DFT results

| Compound | Space group | Case | Method | Remark | Result | experimental value |
|---|---|---|---|---|---|---|
| AtCl₃ | Cmc2₁ | - | HSE06+D3(BJ) | doubtful: it relaxed to a cell whose proportions differ from the given one's by over 8% | shear modulus (Hill average) 4.04 GPa; Young's modulus (Hill average) 10.97 GPa; Poisson's ratio (Hill average) 0.356 | - |
| Pb₇S₂Se₃Te₂ | P-1 | I atom occupying a Se lattice site (site 1 of 2), on 1 of 6 sublattice sites | SCAN | doubtful: it includes the strain energy of another functional's geometry | substitution energy 0.57 eV | - |
| TiPd₂Au₄ | C2/m | Mo atom occupying a Ti lattice site, on 1 of 4 sublattice sites | optB88-vdW | - | density of states within about 0.4 eV of the Fermi level 0.499 states/eV per atom | - |
| TaIr₂ (0 1 0) | Cmmm | film thickness 12.0 Å | SCAN+rVV10 | - | density of states within about 0.2 eV of the Fermi level 0.597 states/eV per atom | - |
| Ca₃Ir₂Zn₃ (0 0 1) | Cmcm | film thickness 22.2 Å | MGGAC | - | work function 3.85 eV | - |
| L12 ZrRh₃ | Pm-3m | Hf atom occupying a Zr lattice site, on 1 of 8 sublattice sites | AM05 | - | density of states within about 0.4 eV of the Fermi level 0.948 states/eV per atom | - |
| La₂Pt₄Al₃Sn | P-4m2 | - | BEEF-vdW | - | density of states within about 0.4 eV of the Fermi level 0.591 states/eV per atom | - |
| RhGaSb | F-43m | Al atom occupying a Sb lattice site, on 1 of 8 sublattice sites | r2SCAN | - | lattice constant a 6.097 Å; mean distance from the doped site to its 4 nearest neighbours 2.592 Å; change in volume per atom -1.382 % | - |
| LaCoSb₂ | P4/nmm | - | HSE03 | - | calculated band gap 0.00 eV | - |
| NbSi₄C₅ | I-4m2 | - | r2SCAN | - | lattice constant a 3.125 Å; lattice constant c 22.79 Å | - |
| Sr₂GdO₄ (1 0 0) | Pbam | film thickness 15.3 Å | SevenNet-0 (machine-learned potential) | - | surface energy 0.96 J/m² | - |
| KEuPdO₃ (1 0 0) | C2/m | film thickness 6.3 Å | r2SCAN | - | ionization potential 3.18 eV | - |
| Hf₂Ge | P-62m | - | HSE06 | - | density of states within about 0.4 eV of the Fermi level 0.351 states/eV per atom | - |
| BaPd₂Al₅ (1 0 0) | Immm | film thickness 10.4 Å | r2SCAN | - | work function 3.85 eV | - |
| Y₅Bi₄Se (1 0 0) | I4/m | film thickness 19.4 Å | HISS | - | calculated band gap 0.00 eV | - |
| wolframite-type scandium niobate | P2/c | Ir atom occupying a Sc lattice site, on 1 of 8 sublattice sites | r2SCAN | - | substitution energy 8.72 eV | - |
| scheelite-type barium tungstate | - | - | r2SCAN | - | lattice constant a 5.653 Å; lattice constant c 12.66 Å | a = 5.63, c = 12.73 Å (H0_4 type) |
| NaLi₂InF₆ | R3 | - | HSE06 | - | calculated widest gap near the Fermi level 7.750 eV; calculated gap between filled and empty levels 7.750 eV | - |
| Pb₇S₅Se₂ | C2/m | Au atom occupying a Pb lattice site (site 4 of 4), on 1 of 21 sublattice sites | PET-MAD-S 1.6 (machine-learned potential) | - | substitution energy 1.72 eV | - |
| WSe₆ICl₆ | P-1 | - | rVV10 | - | density of states within about 0.4 eV of the Fermi level 0.559 states/eV per atom | - |
| La₂Co₃RuGe₄ | P-4m2 | neutral vacant Co site (site 2 of 3), 30-atom cell, chemical potentials of the pure elements | optPBE-vdW | doubtful: it includes the strain energy of another functional's geometry | formation energy 0.66 eV | - |
| Na3InCl6 | P-31c | neutral Na vacancy (site 2 of 2), 40-atom cell | r2SCAN | doubtful: a label or description may not fit the structure that was computed | mean outward shift of the defect site's first shell of neighbours 0.013 Å | - |
| Hf₄In₂BN | P-3m1 | - | PBEsol | - | lowest optical phonon at the zone centre (negative if imaginary) 46.92 cm⁻¹ | - |
| Ru₂AlSi (1 1 0) | P4/mmm | film thickness 8.3 Å | PBEsol | - | work function 4.86 eV | - |